formula	system	theory	remark	calculated mean energy of the 2nd-lowest spin-minority impurity band within the band gap above the VB edge [eV]	calculated lowest energy of the second-lowest minority-spin intragap impurity band above the VB edge [eV]	calculated top of the second-lowest in-gap impurity band (minority spin) vs. VBM [eV]	occupation fraction of the 2nd-lowest minority-spin gap-state band [%]	Mg character of the second-lowest minority-spin in-gap impurity band [%]	projection of the second-lowest minority-spin in-gap impurity band onto the atoms adjacent to Mg [%]
3C-SiC:Mg (F-43m, [Mg] = 3.0×10²¹ cm⁻³, 6.25% of Si sites)	periodic neutral impurities, r2SCAN lattice of the undoped host, spin-orbit coupling neglected	HSE06 on r2SCAN geometries	not checked against measurements; its carriers are neither clearly free nor bound; the valence band edge is ill-defined	0.87	0.71	1.10	3	6	48